First-principles data

La2Co3Ga (R-3m) was studied in BEEF-vdW, where its N(E) within ~0.2 eV of E_F equals 0.545 states/eV per atom.
CaAl2S4 (I4/m) was studied in r2SCAN meta-GGA, where its volume per atom equals 23.9 Å3/atom.